DFT results

At the r2SCAN+rVV10 level, MnCuGa (P-62m) shows a density of electronic states g(E) within roughly 0.2 eV on either side of the Fermi level of 0.467 states/eV per atom, a spin polarisation near the Fermi level of -35.93 % and a largest local spin magnetic moment μ_spin of 3.776 μB. At the LDA level, Mg3TaIr4 (P4/mmm) shows a density of electronic states g(E) within roughly 0.4 eV on either side of the Fermi level of 0.254 states/eV per atom. At the r²SCAN level, the (0001) surface of Ta2Mo3 (R-3m) (4.6 Å film) shows a calculated energy gap of 0.00 eV. At the LDA level, Sc2S (P4/nmm) (remark: doubtful: it includes the strain energy of another functional's geometry) shows a formation energy per atom of -1.44 eV per atom. According to r²SCAN, Al incorporated on the Ni sublattice in Pd5Ni2 (I4/mmm) (substitution level 1/10) has a density of electronic states g(E) within roughly 0.4 eV on either side of the Fermi level of 1.186 states/eV per atom, a spin polarisation near the Fermi level of -38.75 %, a total magnetization of the cell of 13.3 μB and a largest local spin magnetic moment μ_spin of 0.837 μB. According to MACE-MPA-0 (machine-learned potential), Sb substituting for Te in CuHg2GaTe4 (I-42m) (1 in 16) has a substitution energy E_sub of 0.58 eV. At the SevenNet-0 (machine-learned potential) level, the (10-10) surface of Ti2Co3Ge (P63/mmc) (8.3 Å film) shows a surface energy σ of 2.06 J/m². At the BEEF-vdW level, TaW6Al (P4/mmm) shows a density of electronic states g(E) within roughly 0.4 eV on either side of the Fermi level of 0.702 states/eV per atom. At the r²SCAN level, Ca incorporated on the Pt sublattice in A15 Nb3Pt (substitution level 1/8) shows a lattice constant a of 5.203 Å, an avg. dopant–NN distance (12 neighbors) of 2.988 Å and a relative change in mean atomic volume of 1.860 %. At the r2SCAN+D3(BJ) level, a sheet of ZrSeTe (C2/m) (2 layers) shows an EA of 5.06 eV. At the HSE06 level, a (010)-oriented film of CaNiAl (thickness ≈ 8 Å, indices referred to the ordered cell, Pt substituted for the outermost Ni) shows a calculated energy gap of 0.00 eV. At the optB86b-vdW level, Ca3Pd2Ag (P4/mmm) shows a density of electronic states g(E) within roughly 0.2 eV on either side of the Fermi level of 0.367 states/eV per atom. At the WC level, Rb3TeF (Pm-3m) shows a calculated energy gap of 2.02 eV. According to PBEsol+D3(BJ), strontium orthogermanate (P21/c) has a calculated maximum bandgap in the neighbourhood of the Fermi energy of 3.636 eV and a calculated highest occupied to lowest unoccupied eigenvalue gap of 3.636 eV. At the PBEsol level, a neutral Pb-on-Se antisite defect (next to 4 Pb and 2 Sn) in Pb5Sn2Se7 (P-1) (28-atom supercell, referenced to the pure elements) shows a defect formation enthalpy ΔH_f of 2.54 eV. At the BLYP level, SrIn5(10-10) surface (P6/mmm) (9.0 Å thick) shows a density of electronic states g(E) within roughly 0.2 eV on either side of the Fermi level of 0.451 states/eV per atom. According to PBEsol+U, La4MnOSe6 (P63mc) has a largest local spin magnetic moment μ_spin of 4.563 μB. At the HSEsol level, SrZn2 (P63/mmc) shows a density of electronic states g(E) within roughly 0.4 eV on either side of the Fermi level of 0.437 states/eV per atom. At the HSE12s level, the (11-20) surface of BaSrNCl (R3m) (7.9 Å film) shows a calculated minimum direct band gap of 1.547 eV. According to r²SCAN, the (110) surface of Y5Bi4S (I4/m) (6.8 Å film) has a calculated energy gap of 0.00 eV. At the LDA level, a neutral missing Te atom (next to 1 Mg and 3 Zn) in ordered Mg0.5Zn0.5Te (Pnma) (32-atom supercell, referenced to the pure elements) (remark: doubtful: it includes the strain energy of another functional's geometry) shows a defect formation enthalpy ΔH_f of 3.36 eV. At the PBEsol level, ZrTiNb2Mn8 (P3m1) shows a volume per atom of 12.8 Å3/atom. At the rev-vdW-DF2 level, a (110)-oriented film of Y2PtIn (roughly 10 angstroms thick, using the ordered phase's crystallographic axes) shows a vacuum work function of 3.60 eV. According to PBEsol, a (110)-oriented film of TiNbVIr (roughly 13 Å in thickness, outermost Ir sites occupied by Ru) has an avg. NN distance r_NN of 2.580 Å, a distance between the outermost atomic planes of 11.10 Å and a distance from a substituted site to the nearest host atom in the film of 2.481 Å.